Simulation summary

Hf₂BiKO₆ [Fm-3m, cubic] by HSEsol => calculated band gap 2.01 eV
Sn₃NbS₂Se₆ [P3m1, trigonal] by DFT-LDA => density of states within about 0.4 eV of the Fermi level 0.275 states/eV per atom